First-principles data

1. Ru substituting for Rh at the coincidence interface of RhAl(110) with O-terminated α-quartz SiO2(0001), most stable site, one solute atom per 1.25 nm², matched at 10:6 surface cells, rotated by 0°, SiO2 strained by 0.9% and -1.1%: r²SCAN (remark: an idealized interface, with no sites tried inside the SiO2; the partner has distorted) distance from the Ru solute to the nearest Rh atom 2.60 Å, distance from the Ru solute to the nearest Al atom 2.84 Å, distance from the Ru solute to the nearest O atom 3.02 Å, q_Bader of the Ru solute 0.14 e, magnetic moment of the Ru solute (Hirshfeld) 1.97 μB, Voronoi cell volume of the Ru solute 17.0 Å^3